Simulation summary

- WC (space group P-6m2, No. 187), randomly placed Mo atoms on W sites, concentration 6% on the tungsten sublattice, 2.9 per 100 sites overall: GGA-PBEsol Fermi-level DOS per atom 0.15 states/(eV atom)
- HfN (space group Fm-3m, No. 225), free-standing 2.99 nm thick (111) film, 23 atomic planes thick, hafnium outermost on each side: PBEsol + non-self-consistent spin-orbit coupling on rescaled r2SCAN geometries (remark: a slightly lower magnetic state may exist) Fermi-level DOS per atom 0.424 states/(eV atom)
- Au (space group Fm-3m, No. 225), free-standing 1.19 nm thick (111) film, 5 layers of atoms, upper face decorated with ordered oxygen adatoms at an areal density of 6.8 nm⁻²: PBEsol + non-self-consistent spin-orbit coupling on rescaled r2SCAN geometries (remark: partly reconstructed from the ideal cut) density of states at the Fermi energy per conductor atom 0.317 states/(eV atom)
- NiSi2 (space group Fm-3m, No. 225), randomly placed F atoms on Si sites, concentration 9% on the silicon sublattice, 5.8 per 100 sites overall: GGA-PBEsol (remark: many defects may have changed form on relaxing; not fully relaxed) Fermi-level DOS per atom 0.25 states/(eV atom)
- NiSi (space group Pnma, No. 62), randomly placed F atoms on Si sites, concentration 12% on the silicon sublattice, 6.2 per 100 sites overall: GGA-PBEsol (remark: many defects may have changed form on relaxing; a cell changed shape, which a film might not allow) Fermi-level DOS per atom 0.32 states/(eV atom)
- ZrN (space group Fm-3m, No. 225), randomly placed Mo atoms on Zr sites, concentration 24% on the zirconium sublattice, 12.0 per 100 sites overall: GGA-PBEsol Fermi-level DOS per atom 0.27 states/(eV atom)
- Rh (space group Fm-3m, No. 225), randomly placed Sn atoms on Rh sites, 12.0 for every 100 atomic sites of the perfect crystal: LDA on PBEsol geometries Fermi-level DOS per atom 1.2 states/(eV atom)
- non-crystalline Ta45N30O25, amorphized by a melt-quench cycle: r2SCAN on PBEsol geometries (remark: a learned potential made the glass) DOS(EF) 0.25 states/(eV atom)